First-principles data

[r2SCAN+rVV10] perovskite BaTiO3 with 5 Zr for Ti in 8 formula units, one quasi-random cell, stress-free (remark: not checked against measurements): excess energy over a mechanical mixture of 0.375 perovskite BaTiO3 and 0.625 perovskite BaZrO3 = 34.1 meV per formula unit